{"compound": "Si", "system": "indium–silicon defect pair (In(Si)–Siᵢ), q = 0, S = 1/2, approximate Cs symmetry", "method": "DD-PBE0 on HSE06 geometries", "remark": "probably depends on the cell's size", "net spin on all the In atoms [electrons]": 0.03, "net spin on all the Si atoms [electrons]": 0.97}
{"compound": "aqueous equilibrium [Si(C2H3O2)(OH)4]⁻ ⇌ [SiO2(C2H3O2)(OH)]²⁻ + H2O + H⁺", "system": "ligand, in any protonation state: acetate", "method": "PBE0-D3(BJ)/SMD//B3LYP-D4 with 12 explicit outer waters", "remark": "the same calculation in ωB97M-V/SMD missed its lab check; the method's mean absolute error on like measurements is 2.2 log units", "pKa at 25 °C": 8.4}
{"compound": "one K atom on free-standing monolayer 1H-WS2 with a vacancy of one W and three of its S neighbours (cut from the upper face)", "system": "where it lands from below", "method": "r²SCAN+rVV10", "Bader charge of K [e]": 0.88, "Hirshfeld moment of K [μB]": 0.01, "net spin moment [μB]": 1, "shortest K-S distance [Å]": 3.29, "shortest K-W distance [Å]": 3.71}
{"compound": "the reaction CH3NHCH* → CH3NHC* + H* on Co(0001)", "method": "RPBE//rev-vdW-DF2", "remark": "not checked against measurements", "reaction energy (each species adsorbed separately) [eV]": -0.71}
{"compound": "β-Ga₂O₃", "system": "arsenic atom occupying an oxygen lattice site (As(O)), q = 0, S = 1/2, 3-fold coordinated O site with a mean Ga–O distance of 1.91 Å, approximate Cs symmetry", "method": "PBEsol on HSE06 geometries", "remark": "this charge is never the stable one", "net spin on all the As atoms [electrons]": 0.54, "net spin on all the Ga atoms [electrons]": 0.11, "net spin on all the O atoms [electrons]": 0.35}
{"compound": "a-TiO₂ with an OH site density of 4.1 sites/nm²", "system": "bis(ethylcyclopentadienyl)ruthenium adsorbed on a full inhibitor layer of pyridine (bound by pyridine + H* → C5H6N*; 1.4 per nm²), 1.46 nm² surface unit cell, gas-phase pressure of 10 Pa", "method": "transition-state theory on HSE06-D3(BJ)//r²SCAN+rVV10", "remark": "not checked against measurements; one patch of a glass that a learned potential made; the reference layer relaxed to a lower form; with estimated vibrations", "log10 of the equilibrium fractional coverage by the intact molecule, ignoring reactions (250 °C)": -4.4}
{"compound": "am-InGaZnO₄", "system": "Zn atom (bonded to 3 O; to 4 O without the defect; 1.56 Å from the defect) at an O vacancy (charge 0; the missing O was bonded to 3 In and 1 Zn; nearest metals Zn at 1.6 Å, In at 1.6 Å, In at 2.3 Å, In at 2.5 Å and Ga at 3.6 Å)", "method": "LAK on r²SCAN geometries", "remark": "such values missed their lab check; a learned potential made the glass", "quadrupole coupling C_Q of ⁶⁷Zn [MHz]": -17.4}
{"compound": "dissociation of adsorbed CH₃C(C)CHCCH₃ into adsorbed CH₃C(C)CHCCH₂ and H on Ru(0001)", "method": "harmonic transition-state theory on rev-vdW-DF2", "remark": "this method missed its lab check on barriers", "log10 of the forward rate constant in s⁻¹ (200 °C)": 10.7, "log10 of the forward rate constant in s⁻¹ (300 °C)": 11.1, "log10 of the forward rate constant in s⁻¹ (400 °C)": 11.4, "log10 of the backward rate constant in s⁻¹ (300 °C, per site at unit coverages)": 7.8}
{"compound": "attack of H₂PO₄⁻ on Si(CH₃)₃-OSi(OH)₃ (a cluster representing a silylated oxide or low-κ dielectric film) that breaks the Si–O bond in water", "system": "reactants plus 3 explicit H2O, etchant conc. 1 M, direct non-adduct route", "method": "ωB97M-V/C-PCM//B3LYP-D4", "remark": "this method missed its lab check", "Gibbs energy barrier at 25 °C (largest rise from the reactants or any minimum reached first) [kJ/mol]": 118.2, "log10 of the Eyring rate per bond in s⁻¹ (25 °C, 1 mol/L of etchant)": -7.9}
{"compound": "fluorinated rutile GeO2(110), with 5.6 terminal F and 5.6 bridging F per nm²", "system": "band of the skeletal bend at Ge bonded to two F and four O (mixed with the symmetric Ge-F stretch of F bonded to two Ge; 3 modes per cell), A_cell = 1.1 nm²", "method": "PBEsol", "remark": "such values missed their lab check in r2SCAN+rVV10", "harmonic wavenumber (intensity-weighted mean) [cm-1]": 519}
{"compound": "AlEt3 adsorbed on amorphous SiO2 with 4.1 Si-CH3 per nm²", "system": "coverage 0.69 per nm², reacted: split into AlC4H10 (on O) and C2H5 (on Si), 1 Al-C bond opened", "method": "ωB97M-V//r²SCAN+rVV10", "remark": "not checked against measurements; one small patch, and a learned potential made the glass; counts from the monomer, though the vapour can be largely dimers; other products may be lower", "reactive adsorption energy from the gas (negative if exothermic) [eV]": -1.83}
{"compound": "Rh(C₂H₅)Cl₂ on the (111) surface of rhodium", "method": "rev-vdW-DF2", "longest Rh-Cl bond length within the adsorbate [Å]": 2.58}
{"compound": "a free-standing (210) film of 9 cation layers cut from rock salt (Fm-3m) MgO", "system": "bare", "method": "r²SCAN on r²SCAN+rVV10 geometries", "remark": "not checked against measurements", "surface energy (mean of both faces) [J/m2]": 1.86, "energy relative to the bulk rock salt (Fm-3m) phase [meV per cation]": 506.7, "magnitude of the difference between its faces' vacuum levels [eV]": 0.00}
{"compound": "pristine copper (111) substrate", "system": "Cl atom (in Cl3MoO; bonded to Mo, and to 2 Cu of the surface) of the adsorbed product of the step MoOCl4 → MoOCl3* + Cl*, areal coverage of 1.14 per square nanometer", "method": "PBEsol ΔSCF on r²SCAN+rVV10 geometries", "remark": "not checked against measurements; may be in another magnetic state; the product may have lower forms", "core-level Cl 2p3/2 binding-energy shift (relative to Cl bonded to Mo in gaseous MoOCl4, after adding the adsorbate-free surface's work function) [eV]": -2.37}
{"compound": "an As dangling bond (backed by three Ga) near the interface of HfO2 on GaAs(110)", "system": "1.2 Å into the GaAs from interface 2, the lower (110) face of GaAs against HfO2, total charge 0, reaction: As• + H2 → As-H + H", "method": "LC-ωPBE + transition-state theory with a kT/h prefactor", "remark": "one path at one site in one model; the dangling bond's spin starts on another atom; the released atom ends up bonded, not free; not checked against measurements", "log10 of the zero-point-corrected forward rate per second (at 125 °C)": 0.3, "log10 of the zero-point-corrected forward rate per second (at 400 °C)": 5.7, "log10 of the zero-point-corrected reverse rate per second (at 125 °C)": -2.6, "log10 of the zero-point-corrected reverse rate per second (at 400 °C)": 3.9}
{"compound": "amorphous In-Ga-Zn-O (In:Ga:Zn = 4:1:1)", "system": "In atom (bonded to 6 O at 2.06 to 2.42 Å), non-defective cell, melt-quench realization 3", "method": "r²SCAN with semicore states", "remark": "such values missed their lab check, which had only other elements; a learned potential made the glass", "quadrupole coupling C_Q of ¹¹⁵In [MHz]": 357}